Crystal, Space group, Functional, Remark, Formation energy referenced to the Ama2 phases of WIr₂Co and WNi₂Co [meV atom⁻¹]
W2Ni3IrCo2, Pm, RPA@r2SCAN, doubtful: it includes the strain energy of another functional's geometry, 1.758